r²SCAN run on tetragonal Au4MnY in P4/mmm, no. 123, (110) slab, 7.5 Å slab finished: work function = 4.05 eV
r²SCAN run on orthorhombic Ni3Pt in Cmmm, no. 65, neutral interstitial hydrogen (H_i), 32 atoms/cell finished: density of states within about 0.4 eV of the Fermi level = 1.096 states/eV per atom, spin polarisation near the Fermi level = -72.69 %, net spin moment of the cell = 21.45 μB, largest spin moment on one atom = 0.874 μB
SCAN run on trigonal Zn2HgS2Se in P3m1, no. 156, thallium-on-mercury substitution (TlHg), on 1 of 4 sublattice sites (remark: doubtful: the moment doesn't fit the electron count, so bands are partly filled on this k-mesh) finished: net spin moment of the cell = 0.778 μB, largest spin moment on one atom = 0.174 μB
HSE06 run on ZrS (zirconium monosulfide), slab cut parallel to the (100) plane, around 9 angstroms thick, outermost sulfur swapped out for tellurium finished: density of states within about 0.2 eV of the Fermi level = 0.620 states/eV per atom
PBEsol run on tetragonal InCuPd2 in P4/mmm, no. 123 finished: density of states within about 0.4 eV of the Fermi level = 0.247 states/eV per atom
LDA run on BaYAgSe3 in Cmcm, (110) surface, 4.0 Å film finished: electron affinity = 3.56 eV
HISS run on orthorhombic CoPd2K2S4 in Fmmm, no. 69, (110) slab, 5.3 Å slab finished: magnetic moment = 0.11 μB/atom
vdW-DF-cx run on IrPd3 in I4/mmm finished: density of states within about 0.2 eV of the Fermi level = 1.679 states/eV per atom, mean Fermi velocity = 2.674 10⁵ m/s
r²SCAN run on TiNbCo2Al10 in I4/mmm finished: formation energy = -0.42 eV/atom
PBEsol run on Y6N5F in C2/m finished: bulk modulus = 152 GPa
r²SCAN run on trigonal Cd3MgSe3Te in P3m1, no. 156, (11-20) slab, 4.4 Å slab finished: surface energy = 0.29 J/m2
r²SCAN run on tetragonal Al4Ru5Ti in P4/mmm, no. 123, (110) slab, 6.4 Å slab finished: work function = 4.71 eV
r²SCAN run on FeIr2Pt in I-4m2, Mn substituting for Fe, 1 in 8 finished: substitution energy = -0.57 eV
r²SCAN run on Ga2Au2ScY, slab cut parallel to the (11-20) plane, around 9 angstroms thick, outermost gold swapped out for copper finished: density of states within about 0.2 eV of the Fermi level = 0.518 states/eV per atom
r²SCAN+rVV10 run on tetragonal CuPd2Sc in P4/mmm, no. 123 finished: density of states within about 0.4 eV of the Fermi level = 0.351 states/eV per atom
LDA run on hexagonal VSe2 (vanadium(IV) selenide) in P-6m2, no. 187, free-standing 2D crystal, thickness of 2 layers finished: density of states within about 0.2 eV of the Fermi level = 0.644 states/eV per atom, spin polarisation near the Fermi level = -13.40 %, largest spin moment on one atom = 0.720 μB
r²SCAN+D3(BJ) run on triclinic ordered ReS1.5Se0.5 in P-1, no. 2, free-standing 2D crystal, 1 monolayer finished: formation energy = -0.58 eV/atom
HSE06 run on tetragonal ordered Ta0.5Nb0.5W in P4/mmm, no. 123 finished: density of states within about 0.2 eV of the Fermi level = 0.638 states/eV per atom, mean Fermi velocity = 7.322 10⁵ m/s
PBEsol run on rhombohedral KCaBr3 (potassium calcium bromide) in R-3, no. 148, (10-11) slab, 12.5 Å slab finished: electron affinity = 2.00 eV
r²SCAN+D4 run on CuB2C8N8, P substituting for N (site 1 of 3) in a sheet, 1 in 8 finished: substitution energy = 1.27 eV
r²SCAN run on TiTaPt2Al4 in Pmm2 finished: lattice constant a = 3.673 Å, lattice constant b = 3.959 Å, lattice constant c = 8.490 Å
PBEsol run on tetragonal Zn5Cu4 in I4/mmm, no. 139, cadmium-on-zinc substitution (CdZn) (next to 6 Cu and 6 Zn), on 1 of 15 sublattice sites finished: density of states within about 0.4 eV of the Fermi level = 0.238 states/eV per atom
HSE06 run on LiH2SeI in Pmma, neutral H interstitial, 40-atom cell finished: calculated widest gap near the Fermi level = 2.386 eV, calculated gap between filled and empty levels = 1.784 eV, net spin moment of the cell = 1 μB, largest spin moment on one atom = 0.422 μB
HSE06+D3 run on monoclinic Zr2SOH2Br2 in Pm, no. 6 finished: hole mass (harmonic mean over directions) = 0.915 m_e, energy of mixing from ZrSHBr and ZrOHBr in the R3m structure = 6.957 meV/atom